beta-quartz SiO2, P = 4 GPa; DFT (PBE) (remark: doubtful: it includes the strain energy of another functional's geometry); enthalpy relative to the P41212 phase 14.10 meV per atom